DFT results

Compound, Space group, Case, Theory, Remark, Largest displacement of a host atom [Å]
BaMg4Ge3, "P4/mmm, #123", "neutral germanium interstitial, calculated in a cell of 32 atoms", r2SCAN, -, 0.095
Sc2TeSe, R-3m, "neutral Se interstitial, 28-atom cell", r2SCAN, -, 1.098
GaB4P5, "Imm2, #44", "neutral fluorine interstitial defect, calculated in a cell of 30 atoms", r2SCAN, -, 0.741
Hf3Zr9O4, "R32, #155", "neutral boron interstitial defect, calculated in a cell of 32 atoms", r2SCAN, -, 0.054
HfPtPd2Te8, P3m1, "neutral Pd interstitial, 36-atom cell", r2SCAN, -, 0.200
Sr3Pd4Sb4, Immm, "neutral Sr interstitial, 33-atom cell", r2SCAN, -, 0.678
C15 LuRh2, "Fd-3m, #227", "neutral nitrogen interstitial defect, calculated in a cell of 24 atoms", r2SCAN, -, 0.392
Zn2SSe, "Cm, #8", "neutral selenium interstitial, calculated in a cell of 24 atoms", PBEsol, -, 1.024
Ru2PtNiAl4, "R-3m, #166", "neutral hydrogen interstitial defect, calculated in a cell of 32 atoms", r2SCAN, -, 0.162
CsVS2O8, P-3, "neutral Cs interstitial, 36-atom cell", PBEsol, -, 0.365
BaMgAgGa, "R3m, #160", "neutral xenon interstitial defect, calculated in a cell of 32 atoms", PBEsol, -, 4.342
Zr8Ga4CN3, "P-3m1, #164", "neutral carbon interstitial, calculated in a cell of 48 atoms", r2SCAN, -, 0.130
lithium manganese(III) oxide, "Fddd, #70", "neutral oxygen interstitial, calculated in a cell of 32 atoms", r2SCAN, -, 0.663
Rb2OsF6, Fm-3m, "neutral F interstitial, 36-atom cell", r2SCAN, -, 0.756
Cs2TcF6, "P-3m1, #164", "neutral fluorine interstitial, calculated in a cell of 27 atoms", r2SCAN, -, 1.786
CsK2ScP2O8, P-3m1, "neutral H interstitial, 28-atom cell", r2SCAN, -, 0.481
cabriite (Pd2CuSn), -, "neutral hydrogen interstitial defect, calculated in a cell of 32 atoms", r2SCAN, -, 0.026
Li4Mg2SiGe, Cmm2, "neutral Mg vacancy (site 3 of 3), 32-atom cell", r2SCAN, -, 1.073
Ba2Lu2O5, "Ima2, #46", "neutral lithium interstitial defect, calculated in a cell of 36 atoms", r2SCAN, -, 0.448
double perovskite Cs2NaInBr6, -, "neutral cesium interstitial, calculated in a cell of 30 atoms", r2SCAN, -, 1.552
WPtCu, P4/nmm, "neutral H interstitial, 54-atom cell", r2SCAN, -, 0.065
Ge4SiC, "I-4m2, #119", "neutral silicon interstitial, calculated in a cell of 30 atoms", r2SCAN, -, 1.680
CaAg6In6, "C2/m, #12", "neutral carbon interstitial defect, calculated in a cell of 26 atoms", r2SCAN, -, 0.381
double perovskite Ba2MoNiO6, "Fm-3m, #225", "neutral lithium interstitial defect, calculated in a cell of 40 atoms", r2SCAN, not the ground state, 0.321